Calculated properties

amorphous Ga-Zn oxide (Ga:Zn = 2:1), O atom (bonded to 2 Ga and 1 Zn; 3.60 Å from the defect) at an O vacancy holding one H (charge +1; as H on metal; the missing O was bonded to 3 Ga; nearest metals Ga at 1.8 Å, Ga at 1.9 Å, Ga at 2.8 Å, Ga at 3.5 Å and Ga at 3.7 Å) by LAK on r²SCAN geometries (remark: such values missed their lab check; a learned potential made the glass; includes a lasting rearrangement of the glass) -> electric quadrupole coupling constant C_Q of the O-17 nucleus 4.43 MHz
amorphous In-Ga mixed oxide with a molar In-to-Ga ratio of 1:2, O atom (bonded to 1 In and 2 Ga at 1.83 to 2.09 Å) (the lower in coupling of 2 such), defect-free, quenched sample 5 by r²SCAN with semicore states (remark: such values missed their lab check; a learned potential made the glass; the sign means little, as η is near 1) -> electric quadrupole coupling constant C_Q of the O-17 nucleus -4.87 MHz
amorphous In-Ga-Zn oxide (In:Ga:Zn = 1:1:4), O atom (bonded to 1 In, 1 Ga and 2 Zn; 3.19 Å from the defect) at interstitial H (charge +1; as a hydroxyl; nearest metals Zn at 2.4 Å, Zn at 2.5 Å, Zn at 2.5 Å, Zn at 2.7 Å and In at 3.2 Å) by r2SCAN (remark: such values missed their lab check; a learned potential made the glass) -> electric quadrupole coupling constant C_Q of the O-17 nucleus -2.64 MHz, electric-field-gradient (EFG) asymmetry η 0.78
amorphous In-Ga mixed oxide with a molar In-to-Ga ratio of 1:5, O atom (bonded to 1 In and 2 Ga at 1.85 to 2.11 Å), defect-free, quenched sample 5 by LAK on r²SCAN geometries (remark: such values missed their lab check; a learned potential made the glass) -> electric quadrupole coupling constant C_Q of the O-17 nucleus 4.57 MHz
amorphous In-Zn mixed oxide with a molar In-to-Zn ratio of 1:2, O atom (bonded to 1 In and 2 Zn; 3.73 Å from the defect) at interstitial H (charge -1; as a hydroxyl; nearest metals Zn at 2.3 Å, In at 2.4 Å, Zn at 2.5 Å, Zn at 2.6 Å and In at 3.1 Å) by r2SCAN (remark: such values missed their lab check; a learned potential made the glass; it may ionize in a larger cell; metals trap two of the electrons, and in HSE06 such forms are almost never as stable as charge +1; includes a lasting rearrangement of the glass) -> electric quadrupole coupling constant C_Q of the O-17 nucleus 4.55 MHz, electric-field-gradient (EFG) asymmetry η 0.37
amorphous Ga-Zn mixed oxide with a molar Ga-to-Zn ratio of 5:1, O atom (bonded to 3 Ga at 1.83 to 2.04 Å), defect-free, quenched sample 7 by r²SCAN with semicore states (remark: such values missed their lab check; a learned potential made the glass) -> electric quadrupole coupling constant C_Q of the O-17 nucleus 6.88 MHz
amorphous Ga-Zn mixed oxide with a molar Ga-to-Zn ratio of 1:1, O atom (bonded to 2 Ga and 1 Zn; 2.55 Å from the defect) at interstitial H (charge +1; as a hydroxyl; nearest metals Ga at 2.4 Å, Zn at 2.7 Å, Ga at 2.8 Å, Zn at 2.8 Å and Ga at 3.4 Å) by LAK on r²SCAN geometries (remark: such values missed their lab check; a learned potential made the glass) -> electric quadrupole coupling constant C_Q of the O-17 nucleus 4.24 MHz
amorphous In-Ga mixed oxide with a molar In-to-Ga ratio of 3:1, O atom (bonded to 3 In and 1 Ga; to 2 In and 2 Ga without the defect; 3.52 Å from the defect) at an O vacancy holding one H (charge -1; as H on metal; the missing O was bonded to 2 In and 2 Ga; nearest metals Ga at 1.8 Å, In at 2.3 Å, In at 2.6 Å, Ga at 3.4 Å and Ga at 3.5 Å) by LAK on r²SCAN geometries (remark: such values missed their lab check; a learned potential made the glass; the structure isn't a minimum in HSE06; it may ionize in a larger cell; metals trap two of the electrons, and in HSE06 such forms are almost never as stable as charge +1; includes a lasting rearrangement of the glass) -> electric quadrupole coupling constant C_Q of the O-17 nucleus -3.32 MHz
In-Ga-Zn oxide (amorphous, 1:4:1 metal atomic ratio), O atom (bonded to 2 In and 1 Ga; 3.32 Å from the defect) at interstitial H (charge -1; as H on metal; nearest metals In at 1.9 Å, In at 2.1 Å, Ga at 2.8 Å, In at 3.0 Å and Ga at 3.0 Å) by HSE06 on r²SCAN geometries (remark: such values missed their lab check; a learned potential made the glass; usually not the lowest form at this charge) -> electric quadrupole coupling constant C_Q of the O-17 nucleus 5.99 MHz
In-Ga-Zn oxide (amorphous, 5:1:3 metal atomic ratio), O atom (bonded to 1 In, 1 Ga and 2 Zn at 1.90 to 2.22 Å), defect-free, quenched sample 6 by r²SCAN with semicore states (remark: such values missed their lab check; a learned potential made the glass) -> electric quadrupole coupling constant C_Q of the O-17 nucleus 2.29 MHz
In-Ga-Zn oxide (amorphous, 2:3:1 metal atomic ratio), O atom (bonded to 1 In and 2 Ga; 3.78 Å from the defect) at interstitial H (charge -1; as H on metal; nearest metals Ga at 1.7 Å, In at 1.9 Å, Ga at 2.8 Å, Ga at 3.0 Å and Ga at 3.0 Å) by LAK on r²SCAN geometries (remark: such values missed their lab check; a learned potential made the glass; usually not the lowest form at this charge) -> electric quadrupole coupling constant C_Q of the O-17 nucleus 4.55 MHz
amorphous In-Zn oxide (In:Zn = 5:1), O atom (bonded to 3 In and 1 Zn at 2.01 to 2.36 Å), defect-free, quenched sample 5 by LAK on r²SCAN geometries (remark: such values missed their lab check; a learned potential made the glass) -> electric quadrupole coupling constant C_Q of the O-17 nucleus 1.52 MHz
amorphous InGaZnO4 with a low mass density of 4.75 g cm⁻³, O atom (bonded to 1 In and 2 Ga; 3.83 Å from the defect) at interstitial H (charge -1; as a hydroxyl; nearest metals In at 2.5 Å, Zn at 2.7 Å, Zn at 2.7 Å, In at 3.6 Å and Ga at 3.6 Å) by HSE06 on r²SCAN geometries (remark: such values missed their lab check; a learned potential made the glass; metals trap two of the electrons, and in HSE06 such forms are almost never as stable as charge +1) -> electric quadrupole coupling constant C_Q of the O-17 nucleus -5.61 MHz
amorphous In-Zn oxide (In:Zn = 1:1), O atom (bonded to 2 In and 2 Zn; 3.93 Å from the defect) at interstitial H (charge +1; as a hydroxyl; nearest metals Zn at 2.2 Å, In at 2.6 Å, In at 2.7 Å, In at 2.7 Å and In at 2.9 Å) by r2SCAN (remark: such values missed their lab check; a learned potential made the glass) -> electric quadrupole coupling constant C_Q of the O-17 nucleus 1.95 MHz, electric-field-gradient (EFG) asymmetry η 0.04
amorphous In-Zn mixed oxide with a molar In-to-Zn ratio of 2:1, O atom (bonded to 4 In; 3.10 Å from the defect) at interstitial H (charge +1; as a hydroxyl; nearest metals Zn at 2.4 Å, In at 2.5 Å, Zn at 2.5 Å, In at 2.9 Å and Zn at 3.1 Å) by HSE06 on r²SCAN geometries (remark: such values missed their lab check; a learned potential made the glass) -> electric quadrupole coupling constant C_Q of the O-17 nucleus -1.27 MHz
amorphous In-Ga-Zn oxide (In:Ga:Zn = 1:3:6), O atom (bonded to 1 In, 1 Ga and 2 Zn; 2.40 Å from the defect) at interstitial H (charge -1; as a hydroxyl; nearest metals Zn at 2.4 Å, In at 2.6 Å, Ga at 2.6 Å, Ga at 2.6 Å and Zn at 2.7 Å) by LAK on r²SCAN geometries (remark: such values missed their lab check; a learned potential made the glass; metals trap two of the electrons, and in HSE06 such forms are almost never as stable as charge +1) -> electric quadrupole coupling constant C_Q of the O-17 nucleus 2.30 MHz